Computed values

Within PET-MAD-S 1.6 (machine-learned potential), Al3GaN4 (P-43m) is found to have an alloy formation enthalpy from the F-43m parent compounds AlN and GaN of -2.697 meV/atom.